First-principles data

gaseous Ga2(C4H11OSi)2(CH2SiMe3)4 in the saturated vapor over solid Ga2(C4H11OSi)2(CH2SiMe3)4 (C4H11OSi has SMILES C[Si](C)(C)C[O-], CH2SiMe3 has SMILES C[Si](C)(C)[CH2-]), molecular crystal, sp. gr. P1̄, Z(primitive) = 2 / r2SCAN-D4//rev-vdW-DF2 (remark: the same calculation in rev-vdW-DF2 missed its lab check on differences between like compounds; melting and decomposition are ignored; this method overstates metal-organics' vapor pressures, on average over tenfold) / molar fraction at a saturation vapour pressure of 1 Torr: 1
gaseous HgI2 in the saturated vapor over solid HgI2, layered structure, space group I41/amd, 8 formula units per primitive cell / r2SCAN-D4//rev-vdW-DF2 (remark: the same calculation in rev-vdW-DF2 missed its lab check on differences between like compounds; melting and decomposition are ignored) / molar fraction at a saturation vapour pressure of 1 Torr: 1
gaseous YbC10H12N in the saturated vapor over solid Yb2(C5H5)4(NH2)2, molecular crystal, space group I222 / r2SCAN+rVV10//rev-vdW-DF2 (remark: the same calculation in rev-vdW-DF2 missed its lab check on differences between like compounds; melting and decomposition are ignored) / molar fraction at a saturation vapour pressure of 1 Torr: 5e-06
gaseous Mg2(thd)2(dmamp)2 in the saturated vapor over solid Mg2(thd)2(dmamp)2, molecular crystal in the P1̄ structure, primitive cell of 1 formula unit / rev-vdW-DF2 (remark: this method missed its lab check on differences between like compounds; melting and decomposition are ignored; this method overstates metal-organics' vapor pressures, on average over tenfold; a very soft mode may overstate the entropy and pressure; this functional's sublimation energies depend on the pseudopotentials) / molar fraction at a saturation vapour pressure of 1 Torr: 1
gaseous In2(C7H17N2O)2(Me)4 in the saturated vapor over solid In2(C7H17N2O)2(Me)4 (C7H17N2O has SMILES CN(C)CC([O-])CN(C)C), molecular crystal, space group P-1, 1 formula unit per primitive cell, an ordered model of a disordered crystal / rev-vdW-DF2 (remark: this method missed its lab check on differences between like compounds; melting and decomposition are ignored; this method overstates metal-organics' vapor pressures, on average over tenfold; a very soft mode may overstate the entropy and pressure; this functional's sublimation energies depend on the pseudopotentials) / molar fraction at a saturation vapour pressure of 1 Torr: 0.78